First-principles data

formula; space group; case; theory; remark; result
Ti6Ir7Ga16; Fm-3m; Ir 4f core level, reference: iridium, in space group 225; r²SCAN; -; "XPS binding energy referenced to E_F 59.99 eV; core-level shift -0.81 eV; initial-state shift -1.15 eV; relaxation contribution to the binding energy shift 0.33 eV"
iridarsenite (IrAs₂); -; hole transport; HSE06+SOC; -; "S (300 K, doping 1e+18 cm⁻³) 500 μV/K; S (300 K, doping 1e+19 cm⁻³) 310 μV/K; S (300 K, doping 1e+20 cm⁻³) 161 μV/K; S (300 K, doping 1e+21 cm⁻³) 68 μV/K"
CsAlCl₄; Pnma, #62; n-type carriers; HSE06+SOC; -; "S (900 K, doping 1e+18 cm⁻³) -526 μV/K; S (900 K, doping 1e+19 cm⁻³) -330 μV/K; S (900 K, doping 1e+20 cm⁻³) -150 μV/K"
Sr₂MgTeO₆; C2/m, #12; n-type carriers; HSE06+SOC; -; "S (300 K, doping 1e+18 cm⁻³) -384 μV/K; S (300 K, doping 1e+19 cm⁻³) -195 μV/K; S (300 K, doping 1e+20 cm⁻³) -60 μV/K"
Cs2Te3; Cmc21; -; HSE; -; "high-frequency dielectric constant 6.55; n 2.56; birefringence 0.978; electronic zero-frequency reflectivity R(0) 0.192; electronic polarizability 34.6 Å³ per formula unit"
NaCoF₃; Pnma, #62; -; r2SCAN+U; -; "mean force-constant self-term for Na 52 N/m; mean force-constant self-term for Co 217 N/m; mean force-constant self-term for F 98 N/m"
Tl₂TcF₆; P3̄m1, #164; -; r²SCAN; -; "Tl RMS displacement per axis at 0 K 0.047 Å; Tc RMS displacement per axis at 0 K 0.040 Å; F RMS displacement per axis at 0 K 0.075 Å"
LaYGa₂O₆; Pmc2₁, #26; 600 K; r²SCAN; -; "lattice component of thermal conductivity (κ_l) 2.8 W m⁻¹ K⁻¹; k_L (no isotope scattering) 2.8 W m⁻¹ K⁻¹; lattice thermal conductivity at a crystallite size of 100 nm 2.3 W m⁻¹ K⁻¹; phonon thermal diffusivity D_ph 0.82 mm²/s; C_V per unit volume 3.40 MJ/(m³ K); mode-heat-capacity-weighted average anharmonic linewidth as a percentage of frequency 6.1"
YBi(BO₃)₂; R3̄, #148; -; r²SCAN; -; "distance to the convex hull 23 meV/atom; E_coh 6.24 eV per atom; ρ_calc 5.54 g/cm³; ΔH_f (incl. SOC) -2.603 eV per atom"
HfTeSe; C2/m, #12; 600 K; r2SCAN+rVV10; -; "lattice component of thermal conductivity (κ_l) 2.7 W m⁻¹ K⁻¹; k_L (no isotope scattering) 2.7 W m⁻¹ K⁻¹; lattice thermal conductivity at a crystallite size of 100 nm 1.9 W m⁻¹ K⁻¹; phonon thermal diffusivity D_ph 1.8 mm²/s; C_V per unit volume 1.45 MJ/(m³ K); mode-heat-capacity-weighted average anharmonic linewidth as a percentage of frequency 3.0"
NdTe₂; P4/nmm, #129; hole transport; r2SCAN+SOC; The undoped crystal's own electrons and holes change the coefficient by 10 μV/K or more up to 10²⁰ per cm³ at 300 K, up to 10²¹ at 600 K and up to 10²¹ at 900 K, and the second set's often at heavier doping and lower temperature too. Those values, of which some even have their sign reversed, hang on the overlap, and on giving electrons and holes the same relaxation time. r2SCAN can close a real gap; "S (600 K, doping 1e+18 cm⁻³) 1 μV/K; S (600 K, doping 1e+19 cm⁻³) 1 μV/K; S (600 K, doping 1e+20 cm⁻³) 1 μV/K; S (600 K, doping 1e+21 cm⁻³) -1 μV/K"
α-Ta₂C; P3̄m1, #164; -; r²SCAN; -; "transition temperature T_c calculated with μ* set to 0.10 0.00 K; transition temperature T_c calculated with μ* set to 0.16 0.00 K"